Calculated properties

Crystal  System  Functional  Transition-state Bader charge of the reacting W atom [e]  Transition-state Bader charge of the reacting C atom [e]  Transition-state Bader charge of the reacting H atom [e]
bare W(110)  reaction Mo(PhEt)2 → C16H19Mo* + H* (by C-H scission; Mo(PhEt)2 = bis(ethylbenzene)molybdenum) at a full inhibitor layer of 3-hexyne (bound by hexyne → C6H9* + ½ H2; 3.4 per nm²), 1.48 nm² cell  r2SCAN+rVV10  0.21  -0.21  -0.19